DFT results

4H-silicon carbide, C_i–N_i, 4H polytype, charge 0, spin 1/2, about C1 symmetry
functional: DD-PBE0 on HSE06 geometries
remark: this charge is never the stable one
net spin on all the C atoms: 0.76 electrons
net spin on all the N atoms: 0.01 electrons
net spin on all the Si atoms: 0.23 electrons